{"compound": "NbSeTe", "space_group": "R3m", "method": "MS-B86bl", "electronic DOS in a window of about ±0.2 eV centered on the Fermi energy [states/eV per atom]": 0.953, "average v_F [10⁵ m/s]": 2.224}
{"compound": "AuNi₅Te₈", "space_group": "I4̄m2", "system": "substitutional Co impurity at the Ni site (CoNi) (4-fold site), substituted fraction x = 1/10", "method": "DFT-HSE06", "substitutional energy [eV]": 1.18}
{"compound": "Gd2Si2O7", "space_group": "P21/c", "system": "(010) surface, 16.5 Å film", "method": "vdW-DF2", "magnetic moment per atom [Bohr magnetons per atom]": 1.27}
{"compound": "BaFeNiP₂", "space_group": "Imm2", "system": "substitutional K impurity at the Ba site (KBa), substituted fraction x = 1/6", "method": "DFT-r2SCAN", "substitutional energy [eV]": 1.46}
{"compound": "ordered Sn₀.₅Ge₆.₅C", "space_group": "Cm", "system": "neutral C vacancy defect (VC) (site 1 of 2), cell size N_atoms = 48", "method": "DFT-HSE06", "electronic DOS in a window of about ±0.4 eV centered on the Fermi energy [states/eV per atom]": 0.137}
{"compound": "delta′-NbN", "space_group": "P6₃/mmc", "system": "substitutional W impurity at the Nb site (WNb), substituted fraction x = 1/18", "method": "DFT-r2SCAN", "substitutional energy [eV]": 2.14}
{"compound": "HfPdCu", "system": "film, in (110) orientation,, approximately 7 Å thick, with Co on the outermost Cu sites", "method": "DFT-PBEsol", "mean nearest-neighbour distance [Å]": 2.590, "vertical distance between the top and bottom atoms [Å]": 4.762, "nearest-neighbor distance between a substituted site and the rest of the film [Å]": 2.490}
{"compound": "Zr₂Pd₂Ag₂InAl", "space_group": "P4̄m2", "system": "substitutional Cd impurity at the In site (CdIn), substituted fraction x = 1/4", "method": "DFT-r2SCAN", "length of lattice vector a [Å]": 4.631, "c [Å]": 6.645, "average of the 14 shortest interatomic distances from the doping site [Å]": 3.067, "ΔV_atom/V_atom [%]": -0.166}
{"compound": "Sr2Cu4AsSb3", "space_group": "P-4m2", "system": "neutral As-on-Sb antisite (4-fold site), 30-atom cell, from the pure elements", "method": "r2SCAN+SOC", "remark": "doubtful: it includes the strain energy of another functional's geometry", "formation energy [eV]": -0.29}
{"compound": "W₃Se₂Te₄", "space_group": "P6̄m2", "system": "neutral W vacancy defect (VW) (next to 6 Te), 36-atom supercell, referenced to the pure elements", "method": "r2SCAN+rVV10", "formation energy [eV]": 2.38}
{"compound": "InGa₅S₆", "space_group": "P3m1", "system": "substitutional Zn impurity at the In site (ZnIn), substituted fraction x = 1/4", "method": "DD-RSH-CAM", "computed width of the largest electronic gap close to E_F [eV]": 1.749, "maximum local spin moment [μB]": 0.150}
{"compound": "RhPt₃(111) surface", "space_group": "Pm3̄m", "system": "6.7 Å slab", "method": "DFT-PBEsol", "work function Φ [eV]": 5.69}